Simulation summary

| Formula | Space group | Case | Method | Remark | Result |
|---|---|---|---|---|---|
| TaAu5(10-10) slab | P-62m | 12.8 Å slab | r²SCAN | - | surface formation energy 1.36 J m-2 |
| Ni2As(111) slab | Fm-3m | 6.2 Å slab | DFT-LDA | - | density of electronic states g(E) within roughly 0.2 eV on either side of the Fermi level 0.697 states/eV per atom |
| NbRu2RhAl2 | P4mm | point defect Ag_Ru (14-fold site), 1 of 8 replaced | GGA-PBEsol | - | ΔE_sub 1.48 eV |
| Ge2PtS2Te2 | - | neutral Ge vacancy in a sheet, 35-atom cell | GGA-PBEsol | - | vacuum work function 5.51 eV |
| Ga2AlAs2Sb | Pm | point defect Vac_As⁰ (site 4 of 4), 24-atom supercell, referenced to the pure elements | PET-OMat-S (machine-learned potential) | - | E_f 3.17 eV |
| TaNb2W4Mo | Pmmm | point defect Mo_Ta⁰, cell size N_atoms = 32 | r2SCAN+SOC | - | density of electronic states g(E) within roughly 0.4 eV on either side of the Fermi level 0.476 states/eV per atom |
| La4YCu5(110) slab | P4/mmm | 10.0 Å slab | r²SCAN | - | vacuum work function 2.83 eV |
| PtTe5 | - | (100)-oriented slab, approximately 10 Å thick | GGA-PBEsol | - | lattice parameter a 4.110 Å; unit-cell parameter b 8.086 Å; average nearest-neighbor distance ⟨d_NN⟩ 2.721 Å; thickness between the outermost atoms 8.182 Å |
| Ca2Al2O5 | Ima2 | Rh substituting for Ca, 1 in 8 | PBEsol+SOC | - | net spin magnetic moment per cell 0.991 μB; maximum local spin moment 0.745 μB; maximum on-site orbital magnetic moment (absolute value) 0.039 μB |
| Ra2TeF2(100) slab | I4/mmm | 8.9 Å slab | HSE | - | calculated E_gap 0.95 eV |
| W5S7Se3 | Cm | sheet, 1 layer | TM | doubtful | VBM depth below vacuum 5.45 eV |
| Cs2AgIrCl6 | Fm-3m | - | PET-OMat-S (machine-learned potential) | - | G_VRH 6.56 GPa; modulus of elasticity (Hill average) 18.25 GPa; elastic tensor component C11 31.09 GPa; elastic tensor component C12 25.90 GPa; elastic tensor component C44 11.99 GPa; Poisson's ratio (Hill) 0.390 |
| Ni6Au2Sn7Pb5 | Pm | - | vdW-DF2 | - | density of electronic states g(E) within roughly 0.4 eV on either side of the Fermi level 0.443 states/eV per atom |
| RbICl | P-1 | point defect Cs_Rb, 1 of 10 replaced | vdW-DF-C09 | doubtful: it includes the strain energy of another functional's geometry | ΔE_sub -0.16 eV |
| AcSCl | F-43m | (110) surface, 17.2 Å film | PET-OMat-S (machine-learned potential) | - | surface formation energy 0.41 J m-2 |
| VMo(110) slab | P4/nmm | 10.8 Å slab | DFT-LDA | - | density of electronic states g(E) within roughly 0.2 eV on either side of the Fermi level 0.930 states/eV per atom |